compound & symmetry & method & remark & result \\
\hline
BiNaO₄Ti & P2₁/c & r2SCAN+rVV10 & or more & heaviest principal electron mass 50 m_e; highest hole effective mass in any crystal direction 50 m_e \\
FHMg₁₀O₁₁Zn & R3m & r2SCAN+rVV10 & or more & heaviest principal electron mass 50 m_e; highest hole effective mass in any crystal direction 50 m_e \\
CuNbO₃ & C2/m & r2SCAN+rVV10 & or more & heaviest principal electron mass 50 m_e \\
Dy3CdO2(BH4)2Br3F2 & P3 & r2SCAN+rVV10 & or more & heaviest principal electron mass 50 m_e; highest hole effective mass in any crystal direction 50 m_e \\
BNT & I4mm & r2SCAN meta-GGA & or more & heaviest principal electron mass 50 m_e; highest hole effective mass in any crystal direction 50 m_e \\
AuCs₃I₂ & Amm2 & r2SCAN+rVV10 & or more & heaviest principal electron mass 50 m_e; highest hole effective mass in any crystal direction 50 m_e \\
Na2SrTeI2 & I4/mmm & r2SCAN+rVV10 & or more & heaviest principal electron mass 50 m_e \\
GeMg₃₅Mn₄O₄₀ & Cm & r2SCAN+U & or more & heaviest principal electron mass 50 m_e; highest hole effective mass in any crystal direction 50 m_e \\